DFT results

compound	system	functional	result
a 6-atom Fe cluster on graphene	lowest flat-lying form	r²SCAN+rVV10	shortest Fe-Fe distance within the cluster 2.29 Å; shortest distance to a surface C atom 2.08 Å; net Bader charge on the cluster 1.58 e; net Hirshfeld spin moment on the cluster 19.2 μB; adhesion energy against the free cluster frozen in this shape (positive if bound) 1.89 eV
cluster of 3 Fe atoms on a MoS₂ monolayer	lowest flat-lying form	r²SCAN+rVV10	shortest Fe-Fe distance within the cluster 2.39 Å; shortest distance to a surface S atom 2.19 Å; net Bader charge on the cluster 1.58 e; net Hirshfeld spin moment on the cluster 8.7 μB; adhesion energy against the free cluster frozen in this shape (positive if bound) 3.52 eV